Crystal  Space group  Functional  Energy of formation [eV/atom]
Sn2GeSe6  R-3  r²SCAN+rVV10  -0.34